{"formula": "LiBeP", "sg": "P4/nmm", "case": "Al on Be's site", "xc": "hybrid DFT (HSE06)", "trap level Et − Ev (1+/0) [eV]": 1.75, "trap depth Ec − Et (1+/0) [eV]": 0.02}
{"formula": "β-PbO", "sg": "Pbcm", "case": "La on Pb's site", "xc": "hybrid DFT (HSE06)", "trap level Et − Ev (1+/0) [eV]": 2.96, "trap depth Ec − Et (1+/0) [eV]": 0.00}
{"formula": "Ga2SbSe4", "sg": "P4/nnc", "case": "interstitial H", "xc": "hybrid DFT (HSE06)", "trap level Et − Ev (1+/0) [eV]": 1.25, "trap depth Ec − Et (1+/0) [eV]": 1.23, "trap level Et − Ev (0/1-) [eV]": 1.75, "trap depth Ec − Et (0/1-) [eV]": 0.73}
{"formula": "α-Al2O3", "sg": "R-3c", "case": "C on Al's site next to a vacancy of O", "xc": "PBE0", "remark": "C_Al–v_O(-2) can rearrange into a lower defect; C_Al–v_O(-4) can rearrange into a lower defect; C_Al–v_O(-4) may not be converged; C_Al–v_O can rearrange into a lower defect; the host may rearrange around C_Al–v_O(-4)", "trap level Et − Ev (2-/4-) [eV]": 7.31}
{"formula": "LiNbO3-type ZnTiO3", "sg": "R3c", "case": "interstitial H", "xc": "r2SCAN with HSE06 band edges", "trap level Et − Ev (1+/0) [eV]": 3.84, "trap depth Ec − Et (1+/0) [eV]": 0.73}
{"formula": "Mg2(SeO3)F2", "sg": "Pnma, No. 62", "case": "N at the O position, Wyckoff site 4c, atomic coordinates 0.16, 0.25, 0.1", "xc": "hybrid DFT (HSE06)", "trap level Et − Ev (1+/0) [eV]": 0.33, "trap depth Ec − Et (1+/0) [eV]": 6.48, "trap level Et − Ev (0/1-) [eV]": 3.04, "trap depth Ec − Et (0/1-) [eV]": 3.77}
{"formula": "low quartz (SiO2)", "case": "oxygen divacancy", "xc": "PBE0", "remark": "at or just beyond a band edge in HSE06", "trap level Et − Ev (1-/2-) [eV]": 8.31, "trap depth Ec − Et (1-/2-) [eV]": 0.23}
{"formula": "ordered Cd0.5Zn0.5Se", "sg": "P3m1, No. 156", "case": "F at the Se position, on the 1b lattice site, (x, y, z) = (1/3, 2/3, 0.85)", "xc": "r2SCAN+rVV10 with HSE06 band edges", "trap level Et − Ev (1+/1-) [eV]": 1.23, "trap depth Ec − Et (1+/1-) [eV]": 0.52}
{"formula": "LiSbF6", "sg": "R-3, No. 148", "case": "vacancy on the F sublattice", "xc": "r2SCAN with HSE06 band edges", "trap level Et − Ev (1+/0) [eV]": 4.54, "trap depth Ec − Et (1+/0) [eV]": 3.22, "trap level Et − Ev (0/1-) [eV]": 5.79, "trap depth Ec − Et (0/1-) [eV]": 1.97}
{"formula": "SrZr4(AsO4)6", "sg": "R-3, No. 148", "case": "F at the O position, Wyckoff position 18f (0.08, 0.22, 0.7)", "xc": "hybrid DFT (HSE06)", "trap level Et − Ev (1+/1-) [eV]": 3.11, "trap depth Ec − Et (1+/1-) [eV]": 3.30}
{"formula": "cubic Sc2O3", "case": "defect pair of an interstitial H atom and a vacancy on the Sc sublattice", "xc": "PBE0", "remark": "the host may rearrange around v_Sc–H_i(+2); the host may rearrange around v_Sc–H_i(+1)", "trap level Et − Ev (2+/1+) [eV]": 1.02}
{"formula": "columbite-type SnO2", "case": "C at the O position", "xc": "DD-RSH-CAM", "remark": "further charges may be stable", "trap level Et − Ev (4+/2+) [eV]": 3.05, "trap depth Ec − Et (4+/2+) [eV]": 1.27, "trap level Et − Ev (2+/1+) [eV]": 3.18, "trap depth Ec − Et (2+/1+) [eV]": 1.14, "trap level Et − Ev (1+/0) [eV]": 3.72, "trap depth Ec − Et (1+/0) [eV]": 0.59}
{"formula": "AgCd2AlTe4", "sg": "I-42m, No. 121", "case": "Al antisite on the Cd site", "xc": "r2SCAN+rVV10 with HSE06 band edges", "trap level Et − Ev (1+/0) [eV]": 1.81, "trap depth Ec − Et (1+/0) [eV]": 0.02}
{"formula": "delafossite LaCuO2", "sg": "R-3m, No. 166", "case": "interstitial H atom", "xc": "DD-RSH-CAM", "remark": "further charges may be stable", "trap level Et − Ev (1+/1-) [eV]": 3.02, "trap depth Ec − Et (1+/1-) [eV]": 1.75}
{"formula": "yttrium aluminum garnet (Y3Al5O12)", "case": "Ta at the Al position, Wyckoff site 16a, x = 0, y = 0, z = 0", "xc": "DD-RSH-CAM", "remark": "further charges may be stable", "trap level Et − Ev (2+/1+) [eV]": 5.58, "trap depth Ec − Et (2+/1+) [eV]": 2.57, "trap level Et − Ev (1+/0) [eV]": 6.60, "trap depth Ec − Et (1+/0) [eV]": 1.55, "trap level Et − Ev (0/2-) [eV]": 7.40, "trap depth Ec − Et (0/2-) [eV]": 0.74}
{"formula": "ordered Ba0.5Sr0.5ZnOSe", "sg": "P3m1, No. 156", "case": "vacancy on the Se sublattice, Wyckoff site 1a, x = 0, y = 0, z = 0.7", "xc": "DD-RSH-CAM", "remark": "further charges may be stable", "trap level Et − Ev (2+/0) [eV]": 2.47, "trap depth Ec − Et (2+/0) [eV]": 1.54, "trap level Et − Ev (0/1-) [eV]": 3.67, "trap depth Ec − Et (0/1-) [eV]": 0.35}